First-principles data

Crystal & Space group & Case & Theory & Remark & Result \\
\hline
glassy GeS$_2$ & - & reaction Ge-S + HF → Ge-F + H-S of one molecule with one Ge-S bond, at one 2.35 Å bond picked for a low transition state, with the attacked Ge bonded to 2 S, and the leaving S to 2 Ge at an angle of 83° to the bond & r2SCAN+rVV10 & not checked against measurements; a learned potential made the glass & energy of the molecule beside the bond before it reacts (relative to the free gas and the empty glass) -0.31 eV \\
polar orthorhombic (Pca21) HfO$_2$ with Ca on 3.12% of the cation sites and compensating vacancies on 1.56% of the O sites & - & stress-free, one quasi-random Hf31CaO63 cell, uniform polarization reversal with the polar and spacer layers swapping roles & r2SCAN & the same calculation in r2SCAN+rVV10 missed its lab check; another path to the same state is lower; real films switch at far lower fields & intrinsic coercive field from the path's steepest slope (forward) 15.1 MV/cm; intrinsic coercive field from the path's steepest slope (backward) 12.9 MV/cm \\
TaN(10$\bar{1}$1) surface reaction Ta(NH$_2$)Cl* → Ta(NH$_2$)* + Cl* (ε phase, N-terminated slab) & - & - & harmonic transition-state theory on rev-vdW-DF2 & this method missed its lab check on barriers & log10 of the forward rate constant in s⁻¹ (200 °C) 5.9; log10 of the forward rate constant in s⁻¹ (300 °C) 7.1; log10 of the forward rate constant in s⁻¹ (400 °C) 7.9; log10 of the backward rate constant in s⁻¹ (300 °C, per site at unit coverages) 9.4 \\
SiO$_2$ (amorphous, 4.1 surface OH per nm²) & - & C atom (in C8H20HfO4; bonded to 2 H, O and C; C-O 1.45 Å, C-C 1.51 Å) of reacted Hf(OEt)4 (split into C6H15HfO3 (on O) and C2H5O (on Si)), coverage 0.34 per nm² & r2SCAN ΔSCF on r2SCAN+rVV10 geometries & its lab check passed, but had no case like this; one small patch, and a learned potential made the glass; the surface is metastable, as it has a lower form; other products may be lower & core-level C 1s binding energy (from the vacuum level of the adsorbate-free surface, calibrated to one measured line) 292.20 eV \\
a-Si$_3$N$_4$ with 4.3 NH$_2$/nm² and 4.3 NH/nm² & - & reaction [C3H4F3S]* + MoO2Cl2 → Cl* + [C3H4F3S]MoO2Cl at a full inhibitor layer of CF3C2H4SH (bound by CF3C2H4SH + NH2* → C3H4SF3* + NH3; 3.4 per nm²), 1.16 nm² cell & optB88-vdW//r2SCAN+rVV10 & not checked against measurements; from a constrained structure, not a true saddle; its edge-sharing tetrahedra may be unusually reactive; one patch of a glass that a learned potential made; the slab has a lower form; the true top may be higher & transition-state energy (relative to the separated reactants) -0.32 eV; activation barrier (from the adsorbed state) 0.32 eV \\
polar orthorhombic (Pca21) HfO$_2$ with Ca on 6.25% of the cation sites and Mo on 6.25% of the cation sites & - & stress-free, one quasi-random Hf28Ca2Mo2O64 cell & PBEsol & not checked against measurements & lattice constant a 5.234 Å; lattice constant b 5.027 Å; lattice constant c 5.055 Å \\
H-terminated Si(001)-(2×1) with a subsurface P neighbour (one atom, just below the reaction site) & - & reaction Si2H6(g) + H* → SiH3* + SiH4(g) (exchange with a surface group; the molecule's Si atom gives one of its own H atoms to the leaving group, and takes the surface's) at a surface Si atom, 2.36 nm² cell & transition-state theory on r2SCAN+rVV10 & not checked against measurements & log10 of the rate of crossing the barrier in s⁻¹ (from the gas at 1 Torr, per free site, 400 °C) -9.8; log10 of the rate of crossing the barrier in s⁻¹ (from the gas at 1 Torr, per free site, 600 °C) -6.9; log10 of the rate of crossing the barrier in s⁻¹ (from the gas at 1 Torr, per free site, 800 °C) -5.1; log10 of the rate of crossing the barrier in s⁻¹ (from the gas at 1 Torr, per free site, 1000 °C) -3.8; log10 of the rate constant of crossing the barrier in s⁻¹ (from the adsorbed state, 400 °C) -1.2; log10 of the rate constant of crossing the barrier in s⁻¹ (from the adsorbed state, 600 °C) 2.0 \\
gaseous SbFCl2 & - & name: dichlorofluoroantimony & binary-encounter-Bethe (BEB) theory on Hartree-Fock orbitals with an ωB97M-V threshold & not checked against measurements & total electron-impact ionization cross section at 12 eV 0.124 Å²; total electron-impact ionization cross section at 15 eV 1.07 Å²; total electron-impact ionization cross section at 20 eV 3.47 Å²; total electron-impact ionization cross section at 30 eV 6.89 Å²; total electron-impact ionization cross section at 50 eV 9.73 Å²; total electron-impact ionization cross section at 70 eV 10.4 Å² \\
2×1 Si(001) surface (clean except at the reaction site) & - & band of the Si-H stretch of SiH bonded to three Si (2 modes per cell) at the reacting site before the step H* + H* → H2(g) (at the two atoms of one dimer (Si-H and Si-H)), 2.4 nm² cell & rev-vdW-DF2 & - & mean length of the stretching bonds 1.504 Å \\
amorphous ternary oxide containing indium and gallium in a mole ratio of 1 to 5 & - & O atom (bonded to 1 In and 2 Ga; 3.55 Å from the defect) at interstitial H (charge -1; as H on metal; nearest metals Ga at 1.7 Å, In at 2.3 Å, Ga at 2.5 Å, In at 2.8 Å and In at 3.1 Å) & r2SCAN & such values missed their lab check; a learned potential made the glass; usually not the lowest form at this charge & quadrupole coupling C_Q of ¹⁷O 5.12 MHz; field-gradient asymmetry η 0.25 \\
amorphous InGaZnO4 & - & Zn atom (bonded to 4 O and 1 H; to 5 O without the defect; 1.75 Å from the defect) at an O vacancy holding one H (charge -1; as H on metal; the missing O was bonded to 1 In, 1 Ga and 1 Zn; nearest metals In at 1.5 Å, Ga at 1.6 Å, Ga at 2.6 Å, Ga at 3.5 Å and Ga at 3.6 Å) & HSE06 on r2SCAN geometries & such values missed their lab check; a learned potential made the glass; the structure isn't a minimum in HSE06; metals trap two of the electrons, and in HSE06 such forms are almost never as stable as charge +1 & quadrupole coupling C_Q of ⁶⁷Zn 7.3 MHz \\
the reaction HI* + Cl* → HCl* + I* on Co(0001) & - & - & r2SCAN+rVV10//rev-vdW-DF2 & the same calculation in rev-vdW-DF2 missed its lab check & activation barrier from the separately adsorbed reactants 0.08 eV \\
gaseous As(NMe2)⁻ & - & doublet, anion of: (dimethylamido)arsenic & ωB97X-D3(BJ) & - & zero-point energy 2.204 eV \\
amorphous Al2O3 on amorphous InGaZnO4 & - & Zn atom (bonded to 3 O at 2.04 to 2.18 Å and 1 Ga at 2.41 Å; 3.4 Å from the defect's centre; 1.8 Å into the amorphous InGaZnO4 from the interface) at C on O's site with added H (charge +3; 0.3 Å into the amorphous InGaZnO4 from the interface) in a stack & r2SCAN ΔSCF on HSE06 geometries & atoms' shifts narrowly missed their lab check; one small model of the interface; includes a wider rearrangement of the stack; atoms move off their sites; a lower structure may be missing & core-level Zn 2p binding-energy shift (relative to the same atom without the defect) 0.40 eV \\
non-crystalline In–Ga–Zn oxide with [In]:[Ga]:[Zn] = 1:2:1 & - & O atom (bonded to 1 In and 2 Ga; 3.45 Å from the defect) at an O vacancy holding two H (charge 0; as two H on metals; the missing O was bonded to 1 Ga and 3 Zn; nearest metals Zn at 1.7 Å, Zn at 1.9 Å, Zn at 1.9 Å, Ga at 2.4 Å and In at 3.5 Å) & r2SCAN & not checked against measurements; a learned potential made the glass; includes a lasting rearrangement of the glass; with the core hole its sign may differ & initial-state O 1s binding-energy shift (relative to its element's mean in the defect-free film) -0.56 eV; initial-state O 1s binding-energy shift (relative to the same atom without the defect) 0.29 eV \\
the reaction TiBr4* → TiBr3* + Br* on Si-terminated C54-TiSi2(111) precovered with 17.6 Ti per nm² & - & 1.36 nm² cell & r2SCAN+rVV10//rev-vdW-DF2 & the same calculation in rev-vdW-DF2 missed its lab check on clean surfaces' barriers; the program warned about an electronic state; it may split as it lands; may include the slab's own magnetism & activation barrier from the adsorbed reactant 0.17 eV \\
α-aluminium oxide & - & phosphorus-for-aluminum substitution, charge -2, P relaxed off the site & r2SCAN & - & on-site force constant of P (softest direction) 14.0 eV/Å²; on-site force constant of P (intermediate direction) 14.0 eV/Å²; on-site force constant of P (stiffest direction) 18.8 eV/Å² \\
gas-phase reaction InCl2(OMe) → InHCl2 + HCHO & - & - & ωB97M(2)//PBE0-D3(BJ) & not checked against measurements & reaction enthalpy at 298 K 93.8 kJ/mol \\
bare Ru(0001) & - & (cyclopentadienyl)tris(dimethylamido)hafnium adsorbed on a full inhibitor layer of isopropanol (bound by iPrOH → C3H7O* + ½ H2; 3.8 per nm²), less one molecule per cell,, 1.57 nm² cell, gas at 10 Pa & transition-state theory on rev-vdW-DF2//r2SCAN+rVV10 & not checked against measurements; with estimated vibrations & log10 of the equilibrium fractional coverage by the intact molecule, ignoring reactions (250 °C) -8.4 \\
prereaction complex for MoOF$_4$(g) + Si(OCH$_3$)(OSiH$_3$)$_3$(g) → MoO(CH$_3$O)F$_3$(g) + SiF(OSiH$_3$)$_3$(g) & - & singlet; second reactant: a molecular model of a methoxy group; surface modeled: silica & PW6B95-D3(BJ)//ωB97X-D3(BJ) & not checked against measurements & enthalpy at 298 K relative to the separated reactants -78.9 kJ/mol \\
wurtzite AlN with Ca on 16.7% of the cation sites and Si on 16.7% of the cation sites & - & stress-free, one quasi-random Al32Ca8Si8N48 cell, single domain & HSE06 & not checked against measurements; functionals disagree widely & piezoelectric constant e33 0.79 C/m² \\
Cu(111) (bare) versus SiOCH, represented by methylated amorphous SiO$_2$ with 2.8 Si–CH$_3$ and 1.4 OH per nm² & - & initial uptake of (2,4-dimethylpentadienyl)(ethylcyclopentadienyl)ruthenium after the inhibitor bis(dimethylamino)dimethylsilane (100 Pa; a layer with a one-molecule gap in each cell wherever it stays, which leaves SiOCH with none), precursor at 10 Pa & transition-state theory on r2SCAN+rVV10 (no better than guessing on published processes) & this method missed its lab check on sticking probabilities; first steps on ideal surfaces, not a film's selectivity; one patch of a glass that a learned potential made; the limits are for a further step that takes 1 s or no time; the slab may have a lower form; this approach missed its lab check on selectivity; uptake on Cu(111) may be too high; uptake on SiOCH may be too low & lower limit of log10 of the uptake rate on Cu(111) over that on SiOCH (150 °C) 8.6; upper limit of log10 of the uptake rate on Cu(111) over that on SiOCH (150 °C) 10.1 \\
pristine NiAl(110) & - & S atom (bonded to 2 O, and to Ni of the surface) of intact adsorbed SO2, coverage 1.08 per nm² & RPBE ΔSCF on r2SCAN+rVV10 geometries & its lab check passed, but had no case like this & core-level S 2p3/2 binding energy (from the Fermi level, calibrated to one measured line) 164.47 eV \\
hexagonal Sn$_3$Sc$_5$ & P6$_3$/mcm & r2SCAN structure & LAK + Boltzmann transport with a constant mean free path & the same calculation in r2SCAN missed its lab check & apparent carrier density from the size of the mean Hall coefficient at 295 K 1.10 ×10²² cm⁻³; Hall mobility at 295 K per nm of mean free path 1.62 cm²/(V s) \\